DFT results

formula  case  method  remark  energy relative to the bulk rutile (P42/mnm) phase and free HF at 0 K [meV per cation]  energy of the crystal that it was cut from relative to the bulk rutile (P42/mnm) phase [meV per cation]
anatase TiO2 (100) (bulk I41/amd, free-standing slab, 8 cation layers)  2×1 supercell, 4 HF adsorbed on each surface per 72 Å² cell  r2SCAN on r2SCAN+rVV10 geometries  not checked against measurements; these methods wrongly put other TiO2 phases below rutile  -175.6  -42.5